DFT results

LAK run on trigonal ScGaN₂ [P3m1], (11-20) face, 6.7 Å thick finished: electron affinity χ = 2.35 eV